formula	symmetry	method	average volume per atom [A^3/atom]
AgTi4	I4/mmm, #139	DFT (LDA)	15.9
YVSe4	I41/amd, #141	DFT (LDA)	26.0